DFT results

tetragonal ordered La₃Ga₀.₅Al₀.₅ in I4/mmm; DFT-r2SCAN; elastic constant (C11): 52.7 GPa; elastic constant (C12): 23.6 GPa; elastic constant (C13): 29.4 GPa; elastic constant (C33): 37.8 GPa; elastic constant (C44): 33.7 GPa; elastic constant (C66): 13.9 GPa
aubertite (CuAl(SO₄)₂Cl·14H₂O); r²SCAN+rVV10; elastic constant (C11): 46.6 GPa; elastic constant (C12): 27.7 GPa; elastic constant (C13): 22.4 GPa; elastic constant (C22): 54.4 GPa; elastic constant (C23): 32.4 GPa; elastic constant (C33): 42.4 GPa
Ca11Mn2N10 in Cm; DFT-r2SCAN; elastic constant (C46): -6.4 GPa
cubic CuHf₄S₈ in F4̄3m; DFT-r2SCAN; elastic constant (C11): 106 GPa; elastic constant (C12): 52.4 GPa; elastic constant (C44): 42.2 GPa
monoclinic C₈H₇KO₂Se in P2₁/c; r²SCAN+rVV10; elastic constant (C44): 7.5 GPa; elastic constant (C55): 8.1 GPa; elastic constant (C66): 5.0 GPa; elastic constant (C15): -3.2 GPa; elastic constant (C25): 0.5 GPa; elastic constant (C35): 1.4 GPa
TiTaNb2 in F-43m; DFT-r2SCAN; elastic constant (C11): 202 GPa; elastic constant (C12): 130 GPa; elastic constant (C44): 25.9 GPa
Nb2Ru3In in P4/mmm; DFT-r2SCAN; elastic constant (C11): 293 GPa; elastic constant (C12): 211 GPa; elastic constant (C13): 152 GPa; elastic constant (C33): 322 GPa; elastic constant (C44): 85.3 GPa; elastic constant (C66): 100 GPa
monoclinic PdGeSb in P2₁/c; DFT-r2SCAN; elastic constant (C11): 124 GPa; elastic constant (C12): 50.4 GPa; elastic constant (C13): 88.2 GPa; elastic constant (C22): 218 GPa; elastic constant (C23): 73.9 GPa; elastic constant (C33): 169 GPa
YSc3Se4 in Cmmm; DFT-r2SCAN; elastic constant (C11): 141 GPa; elastic constant (C12): 26.2 GPa; elastic constant (C13): 92.0 GPa; elastic constant (C22): 209 GPa; elastic constant (C23): 26.4 GPa; elastic constant (C33): 140 GPa
orthorhombic La₂Mg₄RhCu in Amm2; DFT-r2SCAN; elastic constant (C11): 73.0 GPa; elastic constant (C12): 49.8 GPa; elastic constant (C13): 31.2 GPa; elastic constant (C22): 62.8 GPa; elastic constant (C23): 34.5 GPa; elastic constant (C33): 96.3 GPa
PrMoO4Br in P-1; DFT-r2SCAN; elastic constant (C45): -0.8 GPa; elastic constant (C46): 0.0 GPa; elastic constant (C56): 1.3 GPa
orthorhombic Mg₂Pd₃Ag in Cmmm; DFT-r2SCAN; elastic constant (C11): 175 GPa; elastic constant (C12): 73.0 GPa; elastic constant (C13): 111 GPa; elastic constant (C22): 172 GPa; elastic constant (C23): 108 GPa; elastic constant (C33): 132 GPa
Sc5CoGa2 in Pbam; DFT-r2SCAN; elastic constant (C44): 56.2 GPa; elastic constant (C55): 62.3 GPa; elastic constant (C66): 34.5 GPa
P in Amm2; r²SCAN+rVV10; elastic constant (C11): 205 GPa; elastic constant (C12): 8.8 GPa; elastic constant (C13): 6.9 GPa; elastic constant (C22): 26.2 GPa; elastic constant (C23): 10.2 GPa; elastic constant (C33): 22.1 GPa
monoclinic Ba₆Te₂Se₃S in C2/m; r²SCAN+rVV10; elastic constant (C44): 37.6 GPa; elastic constant (C55): 18.3 GPa; elastic constant (C66): 15.9 GPa; elastic constant (C15): 9.8 GPa; elastic constant (C25): -5.4 GPa; elastic constant (C35): -4.7 GPa
monoclinic Sr₂SiSe₄ in P2₁/m; r²SCAN+rVV10; elastic constant (C46): -2.2 GPa
TiV2Fe in Immm; DFT-r2SCAN; elastic constant (C11): 372 GPa; elastic constant (C12): 133 GPa; elastic constant (C13): 98.4 GPa; elastic constant (C22): 333 GPa; elastic constant (C23): 143 GPa; elastic constant (C33): 338 GPa
RhPt6Al in P4/mmm; DFT-r2SCAN; elastic constant (C11): 322 GPa; elastic constant (C12): 219 GPa; elastic constant (C13): 208 GPa; elastic constant (C33): 338 GPa; elastic constant (C44): 95.3 GPa; elastic constant (C66): 105 GPa
tetragonal Pd₅AgP in P4/mmm; DFT-r2SCAN; elastic constant (C11): 222 GPa; elastic constant (C12): 159 GPa; elastic constant (C13): 124 GPa; elastic constant (C33): 235 GPa; elastic constant (C44): 40.9 GPa; elastic constant (C66): 90.1 GPa
Ca3Ru2Ge4 in C2/m; DFT-r2SCAN; elastic constant (C46): 5.2 GPa
orthorhombic La₃BC₃ in Cmcm; DFT-r2SCAN; elastic constant (C44): 41.4 GPa; elastic constant (C55): 24.4 GPa; elastic constant (C66): 36.2 GPa
ZrRhGa2 in Cmcm; DFT-r2SCAN; elastic constant (C11): 236 GPa; elastic constant (C12): 107 GPa; elastic constant (C13): 139 GPa; elastic constant (C22): 257 GPa; elastic constant (C23): 94.2 GPa; elastic constant (C33): 202 GPa
orthorhombic TbPtSi in Pnma; DFT-r2SCAN; elastic constant (C44): 90.6 GPa; elastic constant (C55): 73.8 GPa; elastic constant (C66): 55.6 GPa
Sr2Au3Zn4Ga in P-4m2; DFT-r2SCAN; elastic constant (C11): 96.3 GPa; elastic constant (C12): 39.2 GPa; elastic constant (C13): 69.4 GPa; elastic constant (C33): 92.1 GPa; elastic constant (C44): 21.3 GPa; elastic constant (C66): 11.2 GPa
KTiS2 in R-3m; DFT-r2SCAN; elastic constant (C11): 113 GPa; elastic constant (C12): 29.0 GPa; elastic constant (C13): 32.7 GPa; elastic constant (C33): 116 GPa; elastic constant (C44): 39.9 GPa; elastic constant (C14): 14.9 GPa
monoclinic Pd(SO₄)₂ in C2/m; r²SCAN+rVV10; elastic constant (C11): 23.1 GPa; elastic constant (C12): 14.2 GPa; elastic constant (C13): 11.0 GPa; elastic constant (C22): 19.5 GPa; elastic constant (C23): 16.7 GPa; elastic constant (C33): 130 GPa
orthorhombic RbNaPtP₂ in Cmcm; DFT-r2SCAN; elastic constant (C11): 60.3 GPa; elastic constant (C12): 21.9 GPa; elastic constant (C13): 9.4 GPa; elastic constant (C22): 65.9 GPa; elastic constant (C23): 32.1 GPa; elastic constant (C33): 42.6 GPa
monoclinic Sr₂Ag₃In in Cm; DFT-r2SCAN; elastic constant (C46): 5.0 GPa
orthorhombic UAl₄ (uranium tetraaluminide) in Imma; DFT-r2SCAN; elastic constant (C11): 164 GPa; elastic constant (C12): 56.5 GPa; elastic constant (C13): 49.6 GPa; elastic constant (C22): 147 GPa; elastic constant (C23): 35.7 GPa; elastic constant (C33): 189 GPa
monoclinic La₂RhAg in P2₁/m; DFT-r2SCAN; elastic constant (C44): 15.9 GPa; elastic constant (C55): 13.1 GPa; elastic constant (C66): 21.8 GPa; elastic constant (C15): 4.2 GPa; elastic constant (C25): 4.8 GPa; elastic constant (C35): -1.5 GPa
tetragonal TaCo₄Al₃ in I4/mmm; DFT-r2SCAN; elastic constant (C11): 365 GPa; elastic constant (C12): 91.2 GPa; elastic constant (C13): 136 GPa; elastic constant (C33): 322 GPa; elastic constant (C44): 140 GPa; elastic constant (C66): 95.8 GPa
triclinic CeFeSi₂ in P1̄; DFT-r2SCAN; elastic constant (C45): -0.6 GPa; elastic constant (C46): -0.4 GPa; elastic constant (C56): -0.6 GPa